Calculated properties

We ran r²SCAN molecular dynamics on the recoil ejection of AsCl from the surface of (110)-oriented GaAs with 1.5 × 10¹⁴ chlorine atoms/cm² added to its bare surface (single trajectory, recoil energy 6.19 eV, whole AsCl group kicked along the outward surface normal, 3 As–Ga bonds to the surface, group's As atom 1.99 Å below the topmost atom, 1.35 nm² cell, 0 K) and found that its greatest force pulling the AsCl back is 2.60 eV/Å, its rise of the AsCl at the greatest force is 1.03 Å, its angle of its flight from the normal (as the AsCl comes clear) is 55 degrees, its kinetic energy of its lateral motion (as the AsCl comes clear) is 0.36 eV, its kinetic energy of its rotation and vibration (as the AsCl comes clear) is 0.12 eV and its kinetic energy of the slab (as the AsCl comes clear) is 1.07 eV.